Task: estimate the binary-encounter-Bethe (BEB) theory on G0W0 levels//ωB97X-D3(BJ) result for gaseous SnH2F2 (name: difluorodihydridotin) (remark: not checked against measurements).
Answer: total electron-impact ionization cross section Q$_{ion}$(200 eV) 5.45 Å², total electron-impact ionization cross section Q$_{ion}$(500 eV) 3.42 Å² and total electron-impact ionization cross section Q$_{ion}$(1000 eV) 2.13 Å²

Q: What does binary-encounter-Bethe (BEB) theory on G0W0 levels//ωB97X-D3(BJ) give for gaseous GeF4(NHMe2) (name: (dimethylamine)tetrafluorogermanium) (remark: not checked against measurements)?
A: The total electron-impact ionization cross section Q$_{ion}$(200 eV) is 13.1 Å², the total electron-impact ionization cross section Q$_{ion}$(500 eV) is 8.26 Å² and the total electron-impact ionization cross section Q$_{ion}$(1000 eV) is 5.17 Å².